DFT results

Pb₂TmSbO₆ in C2/c by r²SCAN -> mean net atomic charge of Pb from Bader analysis 1.38 e, mean net atomic charge of Tm from Bader analysis 2.22 e, mean net atomic charge of Sb from Bader analysis 3.07 e, mean net atomic charge of O from Bader analysis -1.34 e
BaFe₂I₈ in C2/m by r2SCAN+U+rVV10 -> separation of the two highest valence bands in the VBM spin channel 0.00 eV
La₂Ni₃RuSn₄ in P4̄m2 by r²SCAN -> volume per atom 20.6 A^3/atom
Sc₂VO₅ in Pna2₁ by r2SCAN+U -> principal EFG component Vzz at the V site 5.44 ×10²¹ V/m², asymmetry parameter of the electric field gradient at V 0.18, magnitude of the V quadrupole coupling constant 6.84 MHz, V NQR frequency ν_NQR (highest line) 1.46 MHz
TlLu₂F₇ in Cmmm by HSE06 -> theoretical electronic band gap 6.52 eV
CsEuBi in P4/nmm by r2SCAN+rVV10 -> magnetization 0.58 T
YScPd6 in P4/mmm by r²SCAN -> optical dielectric constant (real part, 633 nm) 21, imaginary part of the relative permittivity at 633 nm 17
ScNbC₂ in P6₃/mmc by HSE06 -> theoretical electronic band gap 0.00 eV
Sc₂BiO in P4/nmm by r²SCAN -> incompressibility 94 GPa
C₆H₅NO₅S in P1̄ by HSE06 -> theoretical electronic band gap 4.77 eV
AlAmTaO₅ in C2/c by r²SCAN -> occupation n_5d per Ta atom 2.4, VBM-referenced center of mass of the occupied Ta 5d partial DOS -7.36 eV, occupation n_2p per O atom 5.0, VBM-referenced center of mass of the occupied O 2p partial DOS -6.11 eV
Rh3S4 in Fd-3m by r²SCAN -> R at λ = 450 nm 47 %, R at λ = 550 nm 47 %, R at λ = 633 nm 44 %, R at λ = 650 nm 44 %
Ni7GaSi2 in I4/mmm by r²SCAN -> product of resistivity and electron mean free path along the least favourable axis 19.1 ×10⁻¹⁶ Ω m²
Cu₂Au₂Sn in P4/mbm by r²SCAN -> principal EFG component Vzz at the Cu site 2.87 ×10²¹ V/m², asymmetry parameter of the electric field gradient at Cu 0.10, magnitude of the Cu quadrupole coupling constant 15.3 MHz, Cu NQR frequency ν_NQR (highest line) 7.65 MHz, principal EFG component Vzz at the Sn site 14.2 ×10²¹ V/m², asymmetry parameter of the electric field gradient at Sn 0.00
C₆H₆N₂O₂ in P2₁/c by r2SCAN+rVV10 -> stiffness coefficient c46 -0.8 GPa
α-BiI in C2/m by r2SCAN+rVV10 -> stiffness coefficient c11 20.2 GPa, stiffness coefficient c12 15.5 GPa, stiffness coefficient c13 7.1 GPa, stiffness coefficient c22 47.7 GPa, stiffness coefficient c23 4.3 GPa, stiffness coefficient c33 29.0 GPa